Simulation summary

When PbSiP2 (P3m1) (-4.5% biaxial strain in the (0001) plane, other dimensions held) is calculated with LDA, the D(E) averaged from about 0.2 eV below to about 0.2 eV above EF is 0.318 states/eV per atom and the mean carrier speed at the Fermi energy is 3.605 10⁵ m/s.
When tetragonal Ni8Si (I4/mmm) is calculated with HSEsol, the calculated VBM–CBM gap is 0.00 eV.
When orthorhombic Al2NbO8V (Pmma) ((001) biaxial strain, ε = -1.2%) is calculated with HSE06, the longest O bond length in the first coordination shell is 1.837 Å and the lattice strain Δd/d0 of the (001) planes is 1.946 %.
We ran r²SCAN+rVV10 on monoclinic Mo3SSe7Ti (Cm) (pressurized to 1 GPa) and found that its D(E) averaged from about 0.4 eV below to about 0.4 eV above EF is 0.312 states/eV per atom.
When tetragonal Mg2N4SiSn (I-4) is calculated with PBEsol, the a-axis lattice constant is 4.711 Å, the c is 8.798 Å, the mass per unit volume is 4.277 g/cm3, the average nearest-neighbour interatomic distance is 1.885 Å, the smallest first-neighbour distance of magnesium is 2.074 Å and the longest Mg bond length in the first coordination shell is 2.115 Å.
We ran r²SCAN on tetragonal S2Y (P42/mnm) and found that its mean atomic volume is 27.5 Å³/atom.
When orthorhombic GaO4Ta (Immm) is calculated with PBEsol, the longitudinal wave velocity of the polycrystalline aggregate is 6.490 km s⁻¹, the vt (polycrystal) is 3.395 km s⁻¹ and the θD from elastic constants is 509.9 K.
We ran RPA@r²SCAN on orthorhombic CN2Nb3W (Imm2) and found that its E_form is -0.72 eV/atom.